First-principles data

Q: What does r²SCAN + spin-orbit coupling give for Cl6CrFr2Li (space group P-3m1, #164)?
A: The μ_orb of Cr (spins ∥ [−0.02 0.02 1]) is -0.017 μB and the orbital moment μL of Cr with magnetisation parallel to [110] is -0.016 μB.

Task: estimate the r2SCAN result for the YZr/a-SiO2 interface (remark: a learned potential made the glass; the effective work function missed its lab check).
Answer: ideal work of separation with unrelaxed surfaces 2.294 J m-2

Q: What does r2SCAN give for a monolayer WS2 channel with an a-TiO1.45N0.36 dielectric (remark: a learned potential made the glass; this method failed its lab check)?
A: The insulator density is 3.529 g/cm³ and the relative permittivity of the insulating film at optical frequencies is 5.671.

Q: What does r2SCAN give for Ag2HgS2Se2Si (space group C2, #5)?
A: The Ag RMS displacement per axis at 0 K is 0.061 angstrom, the Hg RMS displacement per axis at 0 K is 0.049 angstrom, the Si RMS displacement per axis at 0 K is 0.050 angstrom, the Se RMS displacement per axis at 0 K is 0.048 angstrom and the S RMS displacement per axis at 0 K is 0.055 angstrom.

Q: What does r2SCAN give for recoil-free γ-ray resonance absorption by gold-197 in Ag6Au (space group R-3m, #166)?
A: The nuclear quadrupole splitting of Au is -0.05 mm/s.

Task: estimate the r²SCAN+U result for Eu2I6Sr (space group P-31m, #162).
Answer: ΘCW 2.3 K

Task: estimate the r²SCAN shifted to the HSE06 gap result for Na5O6Os (space group C2/m, #12).
Answer: direct optical absorption coefficient α at λ = 589 nm 4.1 per μm

Q: What does r²SCAN shifted to the HSE06 gap give for BaF6Sb (space group C2/m, #12)?
A: The ideal solar cell efficiency for a 0.5 μm thick absorber with direct absorption only is 5.8 %.

Q: What does r²SCAN + spin-orbit coupling give for Fe2IrW (space group P4/mmm, #123)?
A: The magnetocrystalline anisotropy constant is -14.6 MJ/m³ and the E_MCA is -2.4 meV per magnetic atom.

Q: What does r2SCAN give for BaAu2GeS4 (space group C2221)?
A: The magnitude of the Au quadrupole coupling constant is 622 MHz, the highest pure quadrupole resonance frequency of gold is 313 MHz and the Ge quadrupolar asymmetry parameter ηQ is 0.18.

Q: What does HSE06 + spin-orbit coupling give for holes in the valence band of Ga2Se4Te (space group I4/m, #87)?
A: The maximum PF/τ at 300 K with a Seebeck coefficient of at least 100 μV/K in magnitude is 14 ×10¹⁰ W/(m K² s).

Task: estimate the r2SCAN result for Ge4IrLa2Ru (space group Amm2, #38).
Answer: Vzz(Ir) -4.73 ×10²¹ V/m² and Ir quadrupolar asymmetry parameter ηQ 0.06

Task: estimate the r2SCAN result for IrMn3 (space group Pmmn, #59).
Answer: energy width ΔE of the hyperbolic window 0.00 eV

Task: estimate the r2SCAN result for Pd2Pt4Au (space group C2/m).
Answer: magnitude of the Au quadrupole coupling constant 22.3 MHz and highest pure quadrupole resonance frequency of gold 11.1 MHz

Task: estimate the HSE06 + spin-orbit coupling result for negative charge carriers (e⁻) in B3Ba4N6Na (space group Im-3m, #229).
Answer: thermopower at 900 K for a doping level of 1e+18 cm⁻³ -637 μV/K, thermopower at 900 K for a doping level of 1e+19 cm⁻³ -442 μV/K, thermopower at 900 K for a doping level of 1e+20 cm⁻³ -267 μV/K and thermopower at 900 K for a doping level of 1e+21 cm⁻³ -136 μV/K

Q: What does r²SCAN with HSE06 band edges give for the Co(Hf) defect in CaHfO7Ti2 (space group P-1, #2) (site 2i at 0.5 0.76 0.97, in the growth that favours it most) (remark: further charges may be stable)?
A: The formation energy (charge +3, Fermi level at VBM) is -1.87 eV, the formation energy (charge +2, Fermi level at VBM) is -0.72 eV, the formation energy (charge +1, Fermi level at VBM) is 1.08 eV, the formation energy (charge 0, Fermi level at VBM) is 2.28 eV, the formation energy (charge -1, Fermi level at VBM) is 3.85 eV and the formation energy (charge -2, Fermi level at VBM) is 6.06 eV.

Q: What does r2SCAN give for Ca5MoN5 (space group Pbcm, #57)?
A: The calculated energy band gap is 0.23 eV.

Task: estimate the r²SCAN+rVV10 with HSE06 band edges result for the K(Au) defect in Au2O10Se3 (space group Cmc2_1, #36) (remark: further charges may be stable).
Answer: (-/2-) level relative to the valence band maximum 1.89 eV and (-/2-) level's depth below the conduction band minimum 0.78 eV

Q: What does r²SCAN with HSE06 band edges give for the N(O) defect in Li5O5Ta (space group C2/m, #12) (site 2d at 0 0.5 0.5, in the growth that favours it most)?
A: The formation energy ΔEf with the Fermi level at the center of the bandgap is 1.05 eV.

Task: estimate the r²SCAN + spin-orbit coupling result for Co7Sc2 (space group C2/m, #12).
Answer: orbital moment μL of Sc with magnetisation parallel to [1 0 −4] -0.025 μB and orbital magnetic moment of scandium with spins along the b axis -0.016 μB

Q: What does r²SCAN + spin-orbit coupling give for Ba2ZnHfS5 (space group Cmc21) (remark: The undoped crystal's own electrons and holes change the coefficient by 10 μV/K or more up to 10¹⁸ per cm³ at 900 K, and the second set's often at heavier doping and lower temperature too. Those values hang on the gap, and on giving electrons and holes the same relaxation time. r2SCAN usually makes a gap too narrow. HSE06 gives these bands a gap of 1.90 eV)?
A: The 600 K intrinsic carrier concentration is 2.3e+14 per cm³.

Task: estimate the r2SCAN result for Cu3La3Pd (space group Imm2, #44).
Answer: DOS at the Fermi level 0.73 per eV per atom and γ_bare 11.97 mJ/(mol K²)

Q: What does r²SCAN+rVV10 give for Ca6N2Si (space group C2/m, #12)?
A: The heat of formation is -0.72 eV per atom.

Q: What does r²SCAN + spin-orbit coupling give for Pd8Ru (space group I4/mmm, #139)?
A: The ruthenium orbital moment m_orb for S ∥ c is 0.088 μB and the Ru orbital moment for magnetization along the a axis is 0.089 μB.

Task: estimate the r²SCAN + spin-orbit coupling result for La2MnPd9 (space group P4/mmm).
Answer: magnetocrystalline anisotropy constant 0.015 MJ/m³ and E_MCA 0.020 meV per magnetic atom

Q: What does r²SCAN+rVV10 give for Cl5Cs2IrO (space group Cmcm, #63)?
A: The highest pure quadrupole resonance frequency of oxygen is 0.187 MHz.

Q: What does r²SCAN + spin-orbit coupling give for holes in the valence band of Mo3S4Te2 (space group P3m1, #156) (remark: The undoped crystal's own electrons and holes change the coefficient by 10 μV/K or more up to 10²⁰ per cm³ at 300 K, up to 10²¹ at 600 K and up to 10²¹ at 900 K, and the second set's often at heavier doping and lower temperature too. Those values, of which some even have their sign reversed, hang on the overlap, and on giving electrons and holes the same relaxation time. r2SCAN can close a real gap. HSE06 gives these bands no gap)?
A: The (S²σ/τ)_max at T = 300 K is 2.3 ×10¹⁰ W/(m K² s), the (S²σ/τ)_max at T = 600 K is 3.9 ×10¹⁰ W/(m K² s) and the (S²σ/τ)_max at T = 900 K is 4.0 ×10¹⁰ W/(m K² s).

Task: estimate the r2SCAN result for In4Mn4S5Se5 (space group Cm, #8).
Answer: Curie temperature (Tc) 66 K, mean-field critical temperature 125 K, ΘCW -205 K and energy span of the magnon dispersion 13 meV

Q: What does r2SCAN give for Pd8PtSr3 (space group R-3m, #166)?
A: The Vzz(Pt) is -22.8 ×10²¹ V/m² and the Pt quadrupolar asymmetry parameter ηQ is 0.00.

Q: What does r²SCAN with HSE06 band edges give for the N(O) defect in LaOSbZn (space group P4/nmm, #129) (in the growth that favours it most)?
A: The formation energy (charge 0, Fermi level at VBM) is 0.48 eV and the formation energy (charge -1, Fermi level at VBM) is 0.49 eV.

Q: What does r2SCAN give for a neutral Ga vacancy in In3GaP4 (space group P-43m) (Ga-rich) (remark: ends as P on Ga's site beside a vacancy of P)?
A: The defect formation energy is 3.96 eV.

Q: What does r2SCAN give for Cs2KCdF6 (space group Fm-3m)?
A: The Curie temperature (Tc) is 55 K, the spin-wave stiffness is 486 meV Å² and the exchange stiffness constant Aex is 0.97 pJ/m.